Simulation summary

InGaZnO4 in a low-density amorphous state at 5.53 g/cm³, O atom (bonded to 2 In and 2 Zn; 2.71 Å from the defect) at an O vacancy holding one H (charge +1; as H on metal; the missing O was bonded to 3 In and 1 Zn; nearest metals In at 1.8 Å, In at 2.5 Å, In at 2.8 Å, In at 2.9 Å and Zn at 3.0 Å); HSE06 on r2SCAN geometries (remark: such values missed their lab check; a learned potential made the glass); ¹⁷O C_Q -1.37 MHz